Calculated properties

Formula  Space group  Functional  Bulk modulus B_0 [GPa]
TiNb5Mn6  #71  r²SCAN  226
ScHfC  #59  r²SCAN  117
V5Mo2Al  #139  r²SCAN  207
Pt2PdGa  #123  r²SCAN  218
Ca2Cu2Al  #15  r²SCAN  53
Ba3Ga2Si2  #71  r²SCAN  38
Sc4MgRhCu2  #166  r²SCAN  87
YMoN3  #63  r²SCAN  154
MnPd5Si  #123  r²SCAN  166
Cu2NiAsO6  #15  r2SCAN+U  139
Mg3PdGa3  #12  r²SCAN  65
Y6GaAs2Se3  #12  r²SCAN  75
Y2MgZn4Ga3  #115  r²SCAN  80
ScMg3Pd3  R3m  r²SCAN  85
Y3Mg3Au2Al  #189  r²SCAN  71
yttrium metaphosphate  #9  r²SCAN  35
Ca3MnO4  #47  r2SCAN+U  126
Pd7InAs2  #139  r²SCAN  154
MnRuRhAl  F-43m  r²SCAN  208
filled skutterudite SrRu4P12  -  r²SCAN  166
BaMo(PO4)2  #2  r2SCAN+U  66
LaNiAsN  #129  r²SCAN  138
C10H12Cl2CuN4O2  #2  r2SCAN+rVV10  16
Ba3Ag2In  P4/mmm  r²SCAN  25
Rh6Ir2Pt  #12  r²SCAN  302
CrMn3Co4  #139  r²SCAN  160
AuAsF6  #206  r²SCAN  41
BaRhGe2  #63  r²SCAN  78
YBi3Ru4O14  R-3m  r²SCAN  192
Ba3Bi2O6  #2  r²SCAN  38
Sc2Mn3Ru  #12  r²SCAN  96
TiTe  I41md  r²SCAN  96